beta-Lu2Si2O7, +3.38% shear deformation between [001] and [010]
functional: PBEsol
hole effective mass mh* harmonically averaged over directions: 2.661 m_0
strain energy Es: 3.277 meV atom⁻¹
τ: 2.486 GPa

NiSr3O4 in Pm-3m, no. 221, in the Sr3PbO4 lattice
functional: LC-ωPBE
max. atomic spin moment ms: 1.776 μ_B